First-principles data

## an O vacancy with added 2 H near the interface of amorphous HfO2 on amorphous InGa3Zn2O8, 0.7 Å into the amorphous InGa3Zn2O8 from interface 1
HISS results
remark: one site in one model; a nearby site is lower; a lower state of another sort isn't counted; a lower structure may be missing; the passivant doesn't stay bonded at the defect; includes a wider rearrangement of the stack; not checked against measurements
defect passivation energy, H$_{2}$ molecule reference, mid-gap Fermi level of amorphous InGa$_{3}$Zn$_{2}$O$_{8}$ (negative = energy released): -4.20 eV

## C on Si's site with added H near the interface of Si3N4 on Si(001), 3.8 Å into the Si from interface 1
HISS results
remark: one site in one model; not checked against measurements
passivation reaction energy ΔE$_{r}$ (products minus reactants, H$_{2}$ molecules as the atom reservoir, E$_{F}$ at mid-gap of Si): -0.70 eV

## substitutional C on an O site with added H near the amorphous Al$_{2}$O$_{3}$/amorphous InGaZnO$_{4}$ interface, in the amorphous InGaZnO$_{4}$, 6.9 Å away from interface 1
HSE06 hybrid DFT results
remark: one site in one model; includes a wider rearrangement of the stack; an unsure charge correction; the passivant doesn't stay bonded at the defect; its depth differs with its charge; not checked against measurements
defect passivation energy, H$_{2}$ molecule reference, mid-gap Fermi level of amorphous InGaZnO$_{4}$ (negative = energy released): -1.99 eV

## Au substituting for Si, plus added H, near the interface of the HfO$_{2}$/SiO$_{2}$ stack on Si$_{0.75}$Ge$_{0.25}$(001) strained to Si, distance into Si$_{0.75}$Ge$_{0.25}$ from interface 1: 3.0 Å (upper (001) face of Si$_{0.75}$Ge$_{0.25}$, SiO$_{2}$ overlayer)
HISS results
remark: one site in one model; not checked against measurements
energy change upon passivation, with atoms supplied by or released as H$_{2}$ molecules and the Fermi energy at the center of the Si$_{0.75}$Ge$_{0.25}$ bandgap (negative when exothermic): 0.17 eV

## an N vacancy with added H near the interface of Si3N4 on the polar faces of GaN, 1.4 Å into the amorphous Si3N4 from interface 2, the N face, (000-1), of GaN against Si3N4
HISS results
remark: one site in one model; the passivant doesn't stay bonded at the defect; its depth differs with its charge; not checked against measurements
energy change upon passivation, with atoms supplied by or released as H$_{2}$ molecules and the Fermi energy at the center of the GaN bandgap (negative when exothermic): -2.06 eV

## As on Ga's site with added H near the interface of Al2O3 on cation-terminated In0.5Ga0.5As(001), interface 2: In$_{0.5}$Ga$_{0.5}$As(001)/Al$_{2}$O$_{3}$, lower In$_{0.5}$Ga$_{0.5}$As face, cation termination, 9.3 Å into In$_{0.5}$Ga$_{0.5}$As
HSE06 hybrid DFT results
remark: one site in one model; the passivant doesn't stay bonded at the defect; not checked against measurements
energy change upon passivation, with atoms supplied by or released as H$_{2}$ molecules and the Fermi energy at the center of the In$_{0.5}$Ga$_{0.5}$As bandgap (negative when exothermic): 0.17 eV

## P on Si's site with added H near the interface of nitrided SiO2 on the polar faces of 4H-SiC, Si-face 4H-SiC(0001)/nitrided SiO$_{2}$ interface 1, 5.8 Å on the 4H-SiC side
HISS results
remark: one site in one model; not checked against measurements
reaction energy ΔE for passivation with H$_{2}$ molecules as the atom reservoir (ΔE < 0 if exothermic, E$_{F}$ at midgap in 4H-SiC): 2.29 eV